According to DFT-HSE06, RbAsBr4 (Cmcm) has a theoretical Eg of 1.05 eV.
At the DFT-HSE06 level, Nd2MgTiO6 (P21/c) (remark: 4f levels left out) shows a theoretical Eg of 5.04 eV.
According to GW (G0W0@r2SCAN), CaZrN2 (R-3m) has a theoretical Eg of 1.49 eV.
At the DFT-HSE06 level, ScNi4Sb (F-43m) shows a theoretical Eg of 0.40 eV.